Computed values

formula  symmetry  theory  result
thortveitite-type Ca2As2O7  C2/m  DFT-r2SCAN  ρ 3.59 g cm⁻³; energy relative to competing phases 11 meV atom⁻¹; cohesive energy 4.94 eV atom⁻¹
rhombohedral Ac3NaPt8  R3m  DFT-r2SCAN  G-modulus 51 GPa; Young's modulus (Y) 136 GPa